We ran r2SCAN+rVV10 on Hf(NMe2)4 adsorbed on 4H-SiC(0001), with one OH on each top Si atom (coverage 1.02 per nm², reacted: HfC8H25N4 (with H from the surface, on O)) (remark: not checked against measurements; an idealized termination; other products may be lower) and found that its ΔE_ads, reactive, from the gas phase (exothermic < 0) is -1.67 eV.
When the reaction Mo(N(CH3)2)(NH3)* → Mo(N(CH3)2)* + NH3* on Mo/N-terminated β-Mo2N(001) is calculated with harmonic transition-state theory on r2SCAN+rVV10//rev-vdW-DF2 (remark: the same calculation in rev-vdW-DF2 missed its lab check on barriers), the log10 of the forward rate constant in s⁻¹ at 200 °C is 5.6, the log10 of the forward rate constant in s⁻¹ at 300 °C is 6.9 and the log10 of the forward rate constant in s⁻¹ at 400 °C is 7.7.
When gaseous MoOCl(OiPr) (name: chloro(isopropoxo)oxomolybdenum) is calculated with ωB97X-D3(BJ), the shortest central atom–ligand distance d(Mo–O) is 1.655 Å, the longest center-to-ligand Mo–O distance is 1.867 Å, the d(Mo–Cl) is 2.290 Å, the smallest angle between Mo–Cl and Mo–O bonds at the same Mo atom is 115 °, the largest Cl–Mo–O bond angle is 117 ° and the bond angle ∠(O–Mo–O) is 127 °.
We ran r²SCAN on the I interstitial (I(i)) in cubic titanium nitride [#225] (most stable site, I takes a site of N and pushes that atom out, I next to 6 Ti and 13 N, host N displaced off the lattice sites) and found that its I LVM energy (lowest of 3 modes, fixed host) is 27 meV, its energy quantum of the second-highest of the three localised iodine vibrations with the host held fixed is 30 meV and its energy of the highest of the three local vibrational modes of I in a frozen host lattice is 31 meV.
We ran CCSD(T)//ωB97X-D3(BJ) on electron ionization of gaseous Ti(SiH3)Cl3 with neutral loss of TiCl3 to leave SiH3⁺ and 2 free electrons (remark: not checked against measurements; some of this molecule's thresholds have a large triples correction) and found that its thermodynamic threshold (T = 0 K) is 9.91 eV.
We ran CCSD(T)//ωB97X-D3(BJ) on the gas-phase dissociative electron attachment e⁻ + Si(tBu)F2 → Si(tBu)F⁻ + F (remark: not checked against measurements) and found that its thermodynamic threshold (T = 0 K) is 4.65 eV.
When an adlayer of SiF on Si-terminated PtSi(011) (axes b < a < c) (1.58 nm² cell) is calculated with rev-vdW-DF2 (remark: the surface itself rearranges), the eΦ at an adsorbate coverage of 10.8 per nm² is 6.40 eV and the average QTAIM (Bader) charge per adsorbate at 10.8 nm⁻² is 0.21 e.
When an adlayer of NO on Al-terminated Al3Ti(110) (1.4 nm² cell) is calculated with optB88-vdW//rev-vdW-DF2 (remark: not checked against measurements; the surface itself rearranges), the E_ads per adsorbate at 4.3 nm⁻² (average, negative = bound) is -3.03 eV.